Crystal  Space group  Functional  Remark  Result
Cu$_2$PdGeO$_5$  P2/m  DFT-r2SCAN  the magnetic order is undecided  max. atomic moment 0.58 Bohr magnetons; magnetisation μ$_{0M}$ 0.11 T; absolute DOS spin polarization at E$_F$ 4 %; lowest energy among non-FM spin configurations, referenced to FM -11 meV per magnetic atom
Ca$_2$Ni$_7$  R$\bar{3}$m  DFT-r2SCAN  the magnetic order is undecided  max. atomic moment 0.61 Bohr magnetons; magnetisation μ$_{0M}$ 0.28 T; absolute DOS spin polarization at E$_F$ 56 %; lowest energy among non-FM spin configurations, referenced to FM 4 meV per magnetic atom
Th$_2$MnFeCo$_2$Si$_4$  P$\bar{4}$m2  DFT-r2SCAN  the magnetic order is undecided  max. atomic moment 3.42 Bohr magnetons; magnetisation μ$_{0M}$ 0.21 T; absolute DOS spin polarization at E$_F$ 67 %; lowest energy among non-FM spin configurations, referenced to FM -1 meV per magnetic atom
CoHfSnO$_6$  P2$_1$2$_1$2  r²SCAN+U+rVV10  -  max. atomic moment 0.90 Bohr magnetons; magnetisation μ$_{0M}$ 0.00 T
Cr2Cu5Ga3  P21/m  DFT-r2SCAN  -  max. atomic moment 3.23 Bohr magnetons; magnetisation μ$_{0M}$ 0.00 T; absolute DOS spin polarization at E$_F$ 0.00 %
Ni2WO5  Cc  r²SCAN+U  -  max. atomic moment 1.68 Bohr magnetons; magnetisation μ$_{0M}$ 0.00 T; lowest energy among non-FM spin configurations, referenced to FM -9 meV per magnetic atom
Ti$_6$MnGe  P2$_1$/m  DFT-r2SCAN  -  max. atomic moment 3.52 Bohr magnetons; magnetisation μ$_{0M}$ 0.00 T; absolute DOS spin polarization at E$_F$ 0.00 %; lowest energy among non-FM spin configurations, referenced to FM -22 meV per magnetic atom
CuFeGaRhO$_5$  Cmc2$_1$  r²SCAN+U+rVV10  the magnetic order is undecided  max. atomic moment 3.36 Bohr magnetons; magnetisation μ$_{0M}$ 0.00 T; lowest energy among non-FM spin configurations, referenced to FM -55 meV per magnetic atom